Simulation summary

Crystal & Space group & System & Method & Remark & Result \\
\hline
VAl3 & I4/mmm & (211) surface, outer planes as cut: Al/V/Al/Al at depths of 0.0/0.4/0.8/1.2 Å, axes: 3.8 × 3.8 × 8.3 Å & optB88-vdW//rev-vdW-DF2 & not checked against measurements & surface energy (at mid-range chemical potentials) 2.1 J/m² \\
low-cristobalite SiO2(101) with 4.9 single silanol groups per square nanometre & - & reaction O-W(NtBu)2(NMe2)* + H2O → O-W(NtBu)2(OH)* + HNMe2 (co-reactant's ligand exchange; following O-H* + W(NtBu)2(NMe2)2 → O-W(NtBu)2(NMe2)* + HNMe2; the grafted W is bonded to one O of the surface), 1.63 nm² surface cell & transition-state theory on r²SCAN+rVV10 & this method missed its lab check on barriers; the products lie above the transition state & log10 r (r in s⁻¹ per free site), from the gas phase at 1 Torr and 100 °C 4.2; log10 r (r in s⁻¹ per free site), from the gas phase at 1 Torr and 200 °C 3.5; log10 r (r in s⁻¹ per free site), from the gas phase at 1 Torr and 300 °C 3.1; log10 r (r in s⁻¹ per free site), from the gas phase at 1 Torr and 400 °C 2.8; log10 of the rate constant in s⁻¹ from the adsorbed state at 100 °C 5.7; log10 of the rate constant in s⁻¹ from the adsorbed state at 200 °C 7.0 \\